Calculated properties

Crystal	Symmetry	System	Method	Remark	Result
tetragonal Nb3Al2	P4/mbm	at 10 gigapascals	WC	-	density of states within about 0.2 eV of the Fermi energy 0.388 states/eV per atom
rhombohedral Ga4NAs2P	R3m	at 7.5 gigapascals	LDA	-	density of states within about 0.2 eV of the Fermi energy 0.061 states/eV per atom
rhombohedral GaCoF6	R-3	[0001] axis strained uniaxially by -0.75%	v2-sregTM	doubtful: the run may have ended in a false, metastable or unconverged electronic or spin state	density of states within about 0.2 eV of the Fermi energy 0.638 states/eV per atom
trigonal Nb2Co	P-3m1	-	LDA (VWN)	-	density of states within about 0.2 eV of the Fermi energy 1.032 states/eV per atom; electron spin polarization in an energy window around EF 20.73 %; highest spin magnetic moment among all atomic sites 0.913 μB
hexagonal IrGe	P63/mmc	-	SCAN	-	density of states within about 0.2 eV of the Fermi energy 0.342 states/eV per atom; ⟨vF⟩ 8.858 10⁵ m/s
tetragonal Ca5PdCu4	P4/mmm	-	r2SCAN	-	density of states within about 0.2 eV of the Fermi energy 0.586 states/eV per atom
orthorhombic VRuPdSi3	Pmm2	-	r2SCAN+rVV10	-	density of states within about 0.2 eV of the Fermi energy 0.449 states/eV per atom
tetragonal Pd5Cu3	I4mm	-	vdW-DF-cx	-	density of states within about 0.2 eV of the Fermi energy 1.007 states/eV per atom
hexagonal Mo4AlRuN2	P-6m2	uniaxial [11-20] strain of -1.5%, laterally clamped	MS1	-	density of states within about 0.2 eV of the Fermi energy 0.589 states/eV per atom
hexagonal SrAg4Zn	P-6m2	biaxial ε∥ = +1%, (0001) plane	r2SCAN	doubtful	density of states within about 0.2 eV of the Fermi energy 0.419 states/eV per atom
TiNiSi3	Cmmm	on the lattice of ZrNiSi3	PBEsol	-	density of states within about 0.2 eV of the Fermi energy 0.312 states/eV per atom
orthorhombic tantalum monophosphide	Cmcm	+2% biaxial strain parallel to (001), zero out-of-plane strain	LDA	-	density of states within about 0.2 eV of the Fermi energy 0.466 states/eV per atom; ⟨vF⟩ 5.016 10⁵ m/s; E_strain 16.01 meV per atom; direction-averaged in-plane stress σip (positive for tension) 8.562 GPa
CrPtAl	P63/mmc	-	LDA	not the ground state	density of states within about 0.2 eV of the Fermi energy 0.755 states/eV per atom; electron spin polarization in an energy window around EF 10.49 %; highest spin magnetic moment among all atomic sites 2.640 μB
orthorhombic MoNiAg2Al6	Amm2	-	PBEsol	-	density of states within about 0.2 eV of the Fermi energy 0.342 states/eV per atom
orthorhombic Gd3Pb7	Cmmm	in the unit cell of Gd3Sn7	r2SCAN	-	density of states within about 0.2 eV of the Fermi energy 0.401 states/eV per atom; electron spin polarization in an energy window around EF -4.59 %; highest spin magnetic moment among all atomic sites 7.155 μB
α-molybdenum diboride	-	-	LDA	-	density of states within about 0.2 eV of the Fermi energy 0.486 states/eV per atom; ⟨vF⟩ 6.482 10⁵ m/s
monoclinic Lu2Mo2C3	C2/m	biaxial ε∥ = -0.75%, (001) plane	LDA	-	density of states within about 0.2 eV of the Fermi energy 0.314 states/eV per atom
L12 PtCu3	-	biaxial ε∥ = -1%, (110) plane	r2SCAN	-	density of states within about 0.2 eV of the Fermi energy 0.422 states/eV per atom; E_strain 2.174 meV per atom; direction-averaged in-plane stress σip (positive for tension) -2.893 GPa
orthorhombic Sc3Ni	Cmcm	biaxial ε∥ = -1.5%, (001) plane	BLYP	-	density of states within about 0.2 eV of the Fermi energy 1.411 states/eV per atom
tetragonal Ce2CuRuSi2	P-4m2	biaxial ε∥ = -1.5%, (001) plane	r2SCAN	-	density of states within about 0.2 eV of the Fermi energy 1.290 states/eV per atom; electron spin polarization in an energy window around EF 48.78 %; highest spin magnetic moment among all atomic sites 0.940 μB
orthorhombic Gd4PtHg2Ga	Pmmm	uniaxial [010] strain of -2.25%, laterally clamped	r2SCAN	-	density of states within about 0.2 eV of the Fermi energy 0.726 states/eV per atom; electron spin polarization in an energy window around EF 21.59 %; highest spin magnetic moment among all atomic sites 7.216 μB; E_strain 3.279 meV per atom; tension-positive uniaxial stress -2.041 GPa
TaCo2Al5	I4/mmm	at 1.5 GPa	HISS+SOC	-	density of states within about 0.2 eV of the Fermi energy 0.101 states/eV per atom
Ag5Al4	Immm	+2.4% biaxial strain in the (010) plane, other dimensions held	r2SCAN	-	density of states within about 0.2 eV of the Fermi energy 0.360 states/eV per atom; E_strain 10.90 meV per atom; direction-averaged in-plane stress σip (positive for tension) 4.113 GPa
monoclinic ordered Ge0.5Si3.5C	Cm	-	LDA	-	density of states within about 0.2 eV of the Fermi energy 0.050 states/eV per atom
orthorhombic Ta3Co5	Cmmm	at 4 gigapascals	SG4	-	density of states within about 0.2 eV of the Fermi energy 0.910 states/eV per atom
cubic Ru6CoAu	Pm-3	-	LAK	-	density of states within about 0.2 eV of the Fermi energy 1.000 states/eV per atom; electron spin polarization in an energy window around EF -5.99 %; highest spin magnetic moment among all atomic sites 2.251 μB
monoclinic RuPd3Ge4	Pm	biaxial ε∥ = +2%, (001) plane	LDA	-	density of states within about 0.2 eV of the Fermi energy 0.411 states/eV per atom
trigonal CV2	P-3m1	[0001] axis strained uniaxially by -1.2%	rMS-RPBEl	-	density of states within about 0.2 eV of the Fermi energy 0.443 states/eV per atom; ⟨vF⟩ 2.335 10⁵ m/s
orthorhombic IrNi3Cu4	Cmm2	-	BEEF-vdW	-	density of states within about 0.2 eV of the Fermi energy 1.143 states/eV per atom; electron spin polarization in an energy window around EF -44.47 %; highest spin magnetic moment among all atomic sites 0.393 μB
tetragonal Hf6Ga2C	P4/mmm	in the unit cell of Ti6Ga2C	PBEsol	-	density of states within about 0.2 eV of the Fermi energy 0.587 states/eV per atom; Hill-averaged shear modulus GH 120.8 GPa; Hill-averaged Young's modulus 316.2 GPa; stiffness matrix element C11 487.8 GPa; stiffness matrix element C12 176.5 GPa; stiffness matrix element C13 207.5 GPa
CeCoAs2	P4/nmm	-	PBEsol+SOC	doubtful: the average over energy may be far from the value at the Fermi level itself, and can even change the other way	density of states within about 0.2 eV of the Fermi energy 1.167 states/eV per atom
orthorhombic Co2Zn2CdSn	Amm2	in the unit cell of Co2Zn2SnGe	r2SCAN	-	density of states within about 0.2 eV of the Fermi energy 0.467 states/eV per atom